crystal & space group & case & functional & remark & result \\
\hline
the gas-phase dissociative ionization e⁻ + CuCp(N2) → CuCp⁺ + N2 + 2 e⁻ & - & - & PBE0-D3(BJ)//ωB97X-D3(BJ) & not checked against measurements & thermochemical threshold at 0 K 8.61 eV \\
adsorbed CH$_3$CH on Co/Si-terminated CoSi$_2$(110) & - & - & rev-vdW-DF2 & - & closest C(ads)–Si(surf) contact 1.93 Å; internal C-H bond length of the adsorbate 1.10 Å; C–C bond length in the adsorbate 1.52 Å \\
transition state in the aqueous oxidation of the Si-Si bond of SiH(SiH3)2-SiH3 (a cluster model of silicon) by H2SO5 & - & 3 further explicit waters, etchant at 1 mol/L, its parts already together, one-step oxidation; at this point: 2 Si-O bonds form, Si-Si breaks, O-O breaks and 2 H transfers & ωB97M-V/SMD//B3LYP-D4 & probably too high, as this functional overestimates saddles with a long O-O bond & Wiberg bond index of the Si–Si bond to the leaving group 0.74; IAO charge on the central Si atom 0.03 e; IAO charge on the leaving Si 0.57 e; WBI(Si–O, forming) 0.15 \\
single gas-phase pair of neutral He and Pd atoms & - & energy: CM frame, scattering: classical, potential: repulsive part, state: lowest found & scalar-relativistic CCSD(T) & not checked against measurements & momentum-transfer cross section at 100 eV 1.50 Å²; momentum-transfer cross section at 300 eV 0.787 Å²; momentum-transfer cross section at 1000 eV 0.336 Å²; momentum-transfer cross section at 3000 eV 0.121 Å² \\
In-Ga-Zn oxide (amorphous, 3:1:1 metal atomic ratio) & - & H atom (neighbours In at 1.84 Å (which has 5 O), In at 1.96 Å (4 O); nearest O at 2.79 and 2.80 Å) at an O vacancy holding one H (charge 0; as H on metal; the missing O was bonded to 3 In; nearest metals In at 2.0 Å, In at 2.1 Å, In at 2.1 Å, Ga at 3.5 Å and In at 3.8 Å) & HSE06 on r2SCAN geometries & a learned potential made the glass; it may ionize in a larger cell; this form is never the stable one in HSE06 & s-like net spin within the atom's PAW radius 0.024 electrons \\
pristine Ru(0001) & - & reaction RuCp2 → C10H9Ru* + H* (by C-H scission; RuCp2 = bis(cyclopentadienyl)ruthenium) at a full inhibitor layer of acetic acid (bound by AcOH → C2H3O2* + ½ H2; 7.6 per nm²), less one molecule per cell,, in-plane cell area 1.57 nm² & rev-vdW-DF2//r2SCAN+rVV10 & not checked against measurements & apparent barrier (transition state vs. separated reactants) 2.58 eV; activation energy E$_a$ referenced to the adsorbed state 2.98 eV; inhibitor-induced shift in transition-state energy (inhibited minus uninhibited surface, each at its best site) 4.30 eV; adsorbed-product state energy with respect to the isolated reactants 2.42 eV \\
adsorbed CH$_3$NH on N/Ti-terminated TiN(100) & - & - & optB88-vdW//rev-vdW-DF2 & the same calculation in rev-vdW-DF2 missed its lab check & E$_f$ [CH$_4$(g)/NH$_3$(g)/H$_2$(g) reference] 0.40 eV \\
originally adsorbate-free amorphous HfO$_2$ following an uptake of 2.5 HCl per nm² & - & 1.20 nm² slab cell & r2SCAN+rVV10 & a rebuilt layer, which a real surface needn't reach; from a provisional projection; one patch of a glass that a learned potential made & mean ICOHP per H–O bond, added H with 1 O neighbours -9.17 eV; ⟨ICOBI⟩(H–O), added H, CN_O = 1 0.77 \\
B(OiPr)3 adsorbed on α-cristobalite SiO2(101) with 4.9 single silanols per nm² & - & coverage 0.61 per nm², intact & r2SCAN+rVV10 & this method missed its lab check & energy of adsorption, negative when adsorption is favorable -0.98 eV \\
GaN (gallium(III) nitride) & - & complex formed by interstitial H and a Ga vacancy, charge -1, spin 1/2, about C1 symmetry, nucleus: Ga with 4 N at 1.92 to 1.95 Å, 1.94 Å from the atom with the most spin & hybrid DFT (HSE06) & the isotropic part lacks core polarization & ⁶⁹Ga A-tensor eigenvalue of least magnitude -88.9 MHz; gallium-69 hyperfine parameter along the principal axis of second-strongest coupling -97.4 MHz; principal value of A(⁶⁹Ga) with the greatest magnitude -101 MHz \\
gaseous Fe(C4H6) & - & name: (butadiene)iron & ωB97M-V//ωB97X-D3(BJ) & not checked against measurements; a ground state's spin is unsure; spin-contaminated & EA_ad 0.61 eV; vertical electron detachment energy of the anion 0.65 eV \\
cubic BAs (boron arsenide) & F$\bar{4}$3m, No. 216 & Sn_B at the (111) CTB, rotation twin, q = +1 & r2SCAN (VASP) & - & net atomic charge of Sn from Bader analysis, site nearest the fault plane 0.7 e; distance from Sn on the site closest to the fault plane to its nearest As neighbor 2.435 Å; off-center displacement of Sn at the site closest to the fault plane 0.02 Å; net atomic charge of Sn from Bader analysis, far from the fault 0.7 e; d$_{min}$(Sn–As) far from the fault 2.432 Å; Sn off-site displacement (far from the fault plane) 0.01 Å \\
amorphous InGaZnO4 & - & O atom (bonded to 1 In, 1 Ga and 2 Zn at 1.84 to 2.14 Å), defect-free, quenched sample 6 & LAK on r2SCAN geometries & such values missed their lab check; a learned potential made the glass; the sign means little, as η is near 1 & C_Q (e²qQ/h) of ¹⁷O 2.22 MHz \\
otherwise H-terminated 4H-SiC(0001) with bilayer steps & - & reaction SiH2(g) + CH3* → CH2(SiH3)* (insertion in a surface bond) at a surface C atom at a step's edge, H on an adjacent C, 2.62 nm² surface cell & transition-state theory on ωB97M-V//r2SCAN+rVV10 with a CCSD(T) cluster correction & not checked against measurements; a structure isn't fully relaxed & decadic logarithm of the rate per available site in 1/s, from the gas phase over the barrier, at 1 Torr and 1100 °C 0.0; decadic logarithm of the rate per available site in 1/s, from the gas phase over the barrier, at 1 Torr and 1350 °C 0.5; decadic logarithm of the rate per available site in 1/s, from the gas phase over the barrier, at 1 Torr and 1600 °C 0.9 \\
gaseous ZrF4(C2H4)⁺ & - & doublet, in loosely held pieces, cation of: (ethylene)tetrafluorozirconium & ωB97X-D3(BJ) & - & shortest Zr–F distance 1.876 Å; shortest Zr–C distance 4.070 Å \\
Pca2₁ Hf$_{0.5}$Zr$_{0.5}$O$_2$ with an uncompensated oxygen-vacancy concentration of 3.12% of the O sublattice & - & Hf$_{16}$Zr$_{16}$O$_{62}$ SQS (one configuration), (001) film, in-plane strain 0% biaxial, single domain, long axis labelled 1, polarization axis labelled 3 with its sense taken from the fluorite parent & r2SCAN+rVV10 & not checked against measurements & piezoelectric coefficient e$_{33}$ -1.84 C/m2; piezoelectric coefficient e$_{31}$ -1.41 C/m2; piezoelectric coefficient e$_{32}$ -1.60 C/m2; piezoelectric coefficient e$_{15}$ -0.21 C/m2; piezoelectric coefficient e$_{24}$ 0.67 C/m2 \\
O-vacancy defect in a-In-Ga-Zn-O of metal composition In:Ga:Zn = 5:1:6 (atomic) & - & O-In2Ga1 sites, averaged & DFT (r2SCAN) & a learned potential made the glass; not checked against measurements & energy relative to the mean O site, charge state +2 0.43 eV \\
clean 2×1-reconstructed Si(001) surface & - & band of the Si-P stretch of PH2 bonded to Si (mixed with the motion of the slab's own bonds; one mode per cell) at the reacting site after the step PH3(g) → PH2* + H* (at the two atoms of one dimer (bare Si and bare Si)), 2.4 nm² per periodic cell & DFT-PBEsol & not checked against measurements; the product may have lower forms; rough, from few k-points & per-cell infrared absorption intensity summed over x and y in the surface plane 11 km/mol \\
tBuNH2 adsorbed on bare RuAl(110) & - & undissociated, 1.00 molecules/nm² & r2SCAN+rVV10 & this method missed its lab check & energy of adsorption, negative when adsorption is favorable -1.48 eV \\
gaseous CH3CH2CCH & - & N$_2$ bath gas at 100 Pa, reactant at 10 Pa & unimolecular rate theory on PBE0-D3(BJ) & the same calculation in ωB97M-V missed its lab check on main-group rates; faster routes may be missing & lg(k$_{upper}$ / s⁻¹) at 100 °C, one-step unimolecular decomposition, sum over channels -25.6; lg(k$_{upper}$ / s⁻¹) at 200 °C, one-step unimolecular decomposition, sum over channels -16.3; lg(k$_{upper}$ / s⁻¹) at 300 °C, one-step unimolecular decomposition, sum over channels -10.3; lg(k$_{upper}$ / s⁻¹) at 400 °C, one-step unimolecular decomposition, sum over channels -6.2; lower bound on the temperature at which the total one-step unimolecular decomposition rate reaches 0.01 s⁻¹ 555 °C \\
tetragonal CuAl$_2$ (copper dialuminide) & I4/mcm, No. 140 & migration of the C interstitial, at the highest-energy saddle point for 3D diffusion, C coordinated by 2 Al and 2 Cu & DFT (r2SCAN) & rough, from a coarse k-mesh & relaxation volume 9.8 Å^3 \\
reaction MoBr$_4$* + Si* → MoBr$_3$* + SiBr* on Si-terminated Mo$_3$Si(110) & - & - & r2SCAN+rVV10//rev-vdW-DF2 & this method puts whole depositions too far uphill & ΔE of reaction with adsorbates at infinite separation -0.37 eV \\
orthorhombic molybdenum cobalt boride Mo$_3$CoB$_3$ & Cmcm, No. 63 & r2SCAN-relaxed structure, a < b < c & LAK + Boltzmann transport with a constant mean free path & the same calculation in r2SCAN missed its lab check; a component's sign depends on the scattering that is assumed & ordinary Hall coefficient R$_0$ at 295 K in a weak field parallel to a (negative for electron-like carriers) 0.931 ×10⁻¹⁰ m³/C; ordinary Hall effect (OHE) coefficient in a weak b-axis magnetic field at 295 K (negative for electrons) -0.117 ×10⁻¹⁰ m³/C; low-field ordinary Hall coefficient R$_H$ at 295 K for B ∥ c -3.07 ×10⁻¹⁰ m³/C; directionally averaged low-field Hall coefficient R$_0$ at T = 295 K -0.751 ×10⁻¹⁰ m³/C \\
AlF$_3$ on Al-terminated Al$_3$Ta(110) & - & - & detailed balance with unit sticking on optB88-vdW//rev-vdW-DF2 & the same calculation in rev-vdW-DF2 missed its lab check on binding energies & log10 of the desorption rate constant in s⁻¹ at 200 °C -8.2; log10 of the desorption rate constant in s⁻¹ at 300 °C -3.9; log10 of the desorption rate constant in s⁻¹ at 400 °C -0.9 \\